Hf3ZrAs2P2 [P3m1] was studied in r²SCAN, where its Hf 5d partial density of states at the Fermi level per eV per Hf atom equals 0.40, its Zr 4d partial density of states at the Fermi level per eV per Zr atom equals 0.47, its As 4s partial density of states at the Fermi level per eV per As atom equals 0.005, its As 4p partial density of states at the Fermi level per eV per As atom equals 0.040 and its P 3p partial density of states at the Fermi level per eV per P atom equals 0.029.
Ca2Sc2Sb2O [I4/mmm] was studied in r²SCAN, where its Ca 3d partial density of states at the Fermi level per eV per Ca atom equals 0.54, its Sc 3d partial density of states at the Fermi level per eV per Sc atom equals 0.86, its Sb 5s partial density of states at the Fermi level per eV per Sb atom equals 0.004, its Sb 5p partial density of states at the Fermi level per eV per Sb atom equals 0.074 and its O 2p partial density of states at the Fermi level per eV per O atom equals 0.045.
ZrCoZn2 [Pmmn] was studied in r²SCAN, where its Zr 4d partial density of states at the Fermi level per eV per Zr atom equals 0.93, its Co 3d partial density of states at the Fermi level per eV per Co atom equals 0.67 and its Zn 3d partial density of states at the Fermi level per eV per Zn atom equals 0.014.
Within r²SCAN, MnAu8Ga2 [C2/m] is found to have a Mn 3d partial density of states at the Fermi level per eV per Mn atom of 0.20, an Au 5d partial density of states at the Fermi level per eV per Au atom of 0.076, a Ga 4s partial density of states at the Fermi level per eV per Ga atom of 0.097 and a Ga 4p partial density of states at the Fermi level per eV per Ga atom of 0.34.
MnV3S8 [P6_3mc] was studied in r²SCAN, where its Mn 3d partial density of states at the Fermi level per eV per Mn atom equals 0.055, its V 3d partial density of states at the Fermi level per eV per V atom equals 0.24 and its S 3p partial density of states at the Fermi level per eV per S atom equals 0.080.
Within r²SCAN, Sc2Ni9In [R-3m] is found to have a Sc 3d partial density of states at the Fermi level per eV per Sc atom of 0.34, a Ni 3d partial density of states at the Fermi level per eV per Ni atom of 0.84, an In 5s partial density of states at the Fermi level per eV per In atom of 0.086 and an In 5p partial density of states at the Fermi level per eV per In atom of 0.34.
Within r²SCAN, Ta2Pd3Pt2 [C2/m] is found to have a Ta 5d partial density of states at the Fermi level per eV per Ta atom of 0.76, a Pd 4d partial density of states at the Fermi level per eV per Pd atom of 0.19 and a Pt 5d partial density of states at the Fermi level per eV per Pt atom of 0.21.
Within r²SCAN, Sr3Ag4In7 [C2/m] is found to have a Sr 4d partial density of states at the Fermi level per eV per Sr atom of 0.53, an Ag 4d partial density of states at the Fermi level per eV per Ag atom of 0.050, an In 5s partial density of states at the Fermi level per eV per In atom of 0.067 and an In 5p partial density of states at the Fermi level per eV per In atom of 0.46.
CaFe4As3 [Pnma] was studied in r²SCAN, where its Ca 3d partial density of states at the Fermi level per eV per Ca atom equals 0.21, its Fe 3d partial density of states at the Fermi level per eV per Fe atom equals 0.63, its As 4s partial density of states at the Fermi level per eV per As atom equals 0.021 and its As 4p partial density of states at the Fermi level per eV per As atom equals 0.29.
Within r2SCAN+rVV10, BaCuBiAs [P4/nmm] is found to have a Ba 5d partial density of states at the Fermi level per eV per Ba atom of 0.36, a Cu 3d partial density of states at the Fermi level per eV per Cu atom of 0.27, a Bi 6s partial density of states at the Fermi level per eV per Bi atom of 0.040, a Bi 6p partial density of states at the Fermi level per eV per Bi atom of 0.55, an As 4s partial density of states at the Fermi level per eV per As atom of 0.016 and an As 4p partial density of states at the Fermi level per eV per As atom of 0.71.
Within r²SCAN, Ca2Ni3RhP4 [P-4m2] is found to have a Ca 3d partial density of states at the Fermi level per eV per Ca atom of 0.27, a Ni 3d partial density of states at the Fermi level per eV per Ni atom of 0.61, a Rh 4d partial density of states at the Fermi level per eV per Rh atom of 0.90 and a P 3p partial density of states at the Fermi level per eV per P atom of 0.40.
Ti3NbSb [P-1] was studied in r²SCAN, where its Ti 3d partial density of states at the Fermi level per eV per Ti atom equals 0.84, its Nb 4d partial density of states at the Fermi level per eV per Nb atom equals 0.56, its Sb 5s partial density of states at the Fermi level per eV per Sb atom equals 0.011 and its Sb 5p partial density of states at the Fermi level per eV per Sb atom equals 0.077.
Nb3Fe7CoAl [P3m1] was studied in r²SCAN, where its Nb 4d partial density of states at the Fermi level per eV per Nb atom equals 1.27, its Fe 3d partial density of states at the Fermi level per eV per Fe atom equals 0.50, its Co 3d partial density of states at the Fermi level per eV per Co atom equals 0.32 and its Al 3p partial density of states at the Fermi level per eV per Al atom equals 0.26.
Within r2SCAN+rVV10, USbSe [P4/nmm] is found to have a U 6d partial density of states at the Fermi level per eV per U atom of 0.10, a U 5f partial density of states at the Fermi level per eV per U atom of 1.26, a Sb 5s partial density of states at the Fermi level per eV per Sb atom of 0.043, a Sb 5p partial density of states at the Fermi level per eV per Sb atom of 0.24 and a Se 4p partial density of states at the Fermi level per eV per Se atom of 0.047.
Within r²SCAN, Y2InSn2 [P4/mbm] is found to have an Y 4d partial density of states at the Fermi level per eV per Y atom of 0.64, an In 5s partial density of states at the Fermi level per eV per In atom of 0.23, an In 5p partial density of states at the Fermi level per eV per In atom of 0.23, a Sn 5s partial density of states at the Fermi level per eV per Sn atom of 0.047 and a Sn 5p partial density of states at the Fermi level per eV per Sn atom of 0.23.
Within r²SCAN, Ta2V3C4 [C2/m] is found to have a Ta 5d partial density of states at the Fermi level per eV per Ta atom of 0.48, a V 3d partial density of states at the Fermi level per eV per V atom of 0.74 and a C 2p partial density of states at the Fermi level per eV per C atom of 0.091.
Co2NiPdAl4 [R-3m] was studied in r²SCAN, where its Co 3d partial density of states at the Fermi level per eV per Co atom equals 0.27, its Ni 3d partial density of states at the Fermi level per eV per Ni atom equals 0.15, its Pd 4d partial density of states at the Fermi level per eV per Pd atom equals 0.097 and its Al 3p partial density of states at the Fermi level per eV per Al atom equals 0.15.
Ag3Ni2PtO6 [C2/m] was studied in r2SCAN+U, where its Ag 4d partial density of states at the Fermi level per eV per Ag atom equals 0.22, its Ni 3d partial density of states at the Fermi level per eV per Ni atom equals 0.42, its Pt 5d partial density of states at the Fermi level per eV per Pt atom equals 0.57 and its O 2p partial density of states at the Fermi level per eV per O atom equals 0.48.
Within r²SCAN, La3Pd8Zn3 [C2/m] is found to have a La 5d partial density of states at the Fermi level per eV per La atom of 0.76, a La 4f partial density of states at the Fermi level per eV per La atom of 0.087, a Pd 4d partial density of states at the Fermi level per eV per Pd atom of 0.21 and a Zn 3d partial density of states at the Fermi level per eV per Zn atom of 0.012.
Ti3VRh12 [P4/mmm] was studied in r²SCAN, where its Ti 3d partial density of states at the Fermi level per eV per Ti atom equals 0.53, its V 3d partial density of states at the Fermi level per eV per V atom equals 0.69 and its Rh 4d partial density of states at the Fermi level per eV per Rh atom equals 0.58.
La2AlGe2 [C2/m] was studied in r²SCAN, where its La 5d partial density of states at the Fermi level per eV per La atom equals 0.41, its La 4f partial density of states at the Fermi level per eV per La atom equals 0.065, its Al 3p partial density of states at the Fermi level per eV per Al atom equals 0.13, its Ge 4s partial density of states at the Fermi level per eV per Ge atom equals 0.020 and its Ge 4p partial density of states at the Fermi level per eV per Ge atom equals 0.15.
Within r²SCAN, SrPdCuP2 [I-4m2] is found to have a Sr 4d partial density of states at the Fermi level per eV per Sr atom of 0.14, a Pd 4d partial density of states at the Fermi level per eV per Pd atom of 0.24, a Cu 3d partial density of states at the Fermi level per eV per Cu atom of 0.10 and a P 3p partial density of states at the Fermi level per eV per P atom of 0.27.
Within r²SCAN, PtAuSn4 [P4/mmm] is found to have a Pt 5d partial density of states at the Fermi level per eV per Pt atom of 0.24, an Au 5d partial density of states at the Fermi level per eV per Au atom of 0.11, a Sn 5s partial density of states at the Fermi level per eV per Sn atom of 0.13 and a Sn 5p partial density of states at the Fermi level per eV per Sn atom of 0.33.
In4SnTe3 [I4/mcm] was studied in r2SCAN+rVV10, where its In 5s partial density of states at the Fermi level per eV per In atom equals 0.015, its In 5p partial density of states at the Fermi level per eV per In atom equals 0.062, its Sn 5s partial density of states at the Fermi level per eV per Sn atom equals 0.003, its Sn 5p partial density of states at the Fermi level per eV per Sn atom equals 0.099, its Te 5s partial density of states at the Fermi level per eV per Te atom equals 0.016 and its Te 5p partial density of states at the Fermi level per eV per Te atom equals 0.024.